Simulation summary

Within revTPSS, Al<sub>2</sub>CuMn [P4/mmm, #123] is found to have a volume per atom of 12.8 Å³/atom.

InZnCu [F-43m, #216] was studied in GGA-PBEsol, where its volume per atom equals 17.7 Å³/atom.

Rh<sub>3</sub>V [Pm-3m, #221] (uniaxial [111] strain of +0.75%) was studied in HSE, where its calculated E<sub>gap</sub> equals 0.00 eV.

Within GGA-PBEsol, Cu<sub>3</sub>Ir [P-6m2, #187] (remark: without LO-TO splitting) is found to have a highest optical phonon frequency at Γ of 255 1/cm.

Within LMBJ, Au<sub>2</sub>Cs<sub>4</sub>HCl [P2/m, #10] (remark: doubtful) is found to have a conduction-band effective mass of 0.72 m₀.

Within r²SCAN, ordered NaSn<sub>0.5</sub>Ge<sub>0.5</sub>Cl<sub>3</sub> [R3, #146] is found to have a volume per atom of 30.2 Å³/atom.

Within GGA-PBEsol, MgRhZn [Pm] is found to have a longitudinal acoustic velocity (polycrystalline average) of 4.756 km s⁻¹, a polycrystalline transverse sound velocity of 2.266 km s⁻¹ and a θ<sub>D</sub> from the mean sound velocity of 309.8 K.

CuLa<sub>2</sub>Si [Fm-3m, #225] was studied in MACE-MPA-0 (machine-learned potential), where its lowest zone-center optical phonon frequency (negative if imaginary) equals 48.61 1/cm.

VSeTe [C2/m] was studied in HSE, where its calculated E<sub>gap</sub> equals 0.00 eV.

Within MACE-MPA-0 (machine-learned potential), CuAl5 [C2/m] (remark: without LO-TO splitting) is found to have a highest optical phonon frequency at Γ of 297 1/cm.

Ti<sub>3</sub>AsN [P6<sub>3</sub>/mmc, #194] was studied in HSE, where its DOS within ~0.2 eV of E<sub>F</sub> equals 0.775 states/eV per atom.

Within GGA-PBEsol, InTl<sub>2</sub>ScCl<sub>6</sub> [R3, #146] is found to have a bulk modulus of 16 GPa.

CuNiTe [F-43m, #216] (-3% equibiaxial strain in (001), other strain components zero) was studied in GGA-PBEsol, where its DOS within ~0.2 eV of E<sub>F</sub> equals 0.456 states/eV per atom, its mean Fermi velocity ⟨v<sub>F</sub>⟩ equals 6.597 10⁵ m/s, its E(ε) − E(0) equals 25.53 meV/atom and its average in-plane normal stress (+ tensile, − compressive) equals -9.095 GPa.

Within HSE, GaLuRb<sub>2</sub>Cl<sub>6</sub> [R-3, #148] (remark: doubtful: the cell is unstable against strain in DFT) is found to have an elastic stiffness c11 of 26.78 GPa, an elastic stiffness c12 of 17.73 GPa, an elastic stiffness c13 of 11.18 GPa, an elastic stiffness c33 of 19.51 GPa and an elastic stiffness c44 of -1.18 GPa.

Within r²SCAN, ZnIrSr [P-6m2, #187] is found to have a phonon-limited basal-plane resistivity at 300 K of 5.621 μΩ·cm, an e-ph resistivity at 300 K (I ∥ c) of 27.39 μΩ·cm, an electron-phonon coupling constant λ of 0.142 and a mean free path l<sub>e</sub> of conduction electrons at 300 K of 23.46 nm.

Within GGA-PBEsol, RuYNaH<sub>6</sub> [F-43m, #216] (ε<sub>biax</sub> = -0.8% in the (111) plane) is found to have a calculated E<sub>gap</sub> of 2.48 eV.

Ga<sub>2</sub>CrS<sub>4</sub> [P-3m1, #164] was studied in TM (remark: doubtful: it includes the strain energy of another functional's geometry), where its formation energy per atom equals -0.67 eV atom⁻¹.

Within PET-OMat-S (machine-learned potential), BiAu<sub>2</sub>Ca<sub>4</sub>P [P2/m, #10] is found to have a volume per atom of 25.4 Å³/atom.

VGeP [P4/nmm, #129] (in the TaGeP lattice) was studied in r²SCAN, where its DOS within ~0.2 eV of E<sub>F</sub> equals 0.338 states/eV per atom.

GaCu<sub>2</sub>BTe<sub>4</sub> [I-4, #82] (uniaxial [100] strain of -0.5%) was studied in r2SCAN+D4, where its volume per atom equals 24.1 Å³/atom.

Ca4H6BrCl [C2/m] was studied in AFQMC, where its cohesive energy per atom equals 3.122 eV atom⁻¹.

Within GGA-PBEsol, Co4P4Se3S [R3] is found to have a formation energy per atom of -0.58 eV atom⁻¹.

Within HSE, MnLa<sub>2</sub>O<sub>4</sub> [I4/mmm, #139] is found to have a magnetic moment of 0.00 Bohr magnetons per atom.

TiAg<sub>2</sub>Cs<sub>2</sub>S<sub>4</sub> [C222, #21] was studied in LDA, where its directionally averaged hole effective mass (harmonic mean) equals 0.795 m₀.